Calculated properties

Crystal  Space group  System  Theory  Result
half-Heusler TiIrAs  -  at a pressure of 2 GPa  HISS  lowest optical-branch frequency at the BZ center (negative for an imaginary mode) 222.1 cm^-1
monoclinic Na1 P1 S2  Cc  -  DFT (PBEsol)  low-frequency dielectric constant 7.7